Computed values

InYAl2N4 (Cm) / AM05 / average volume per atom 13.4 Å^3/atom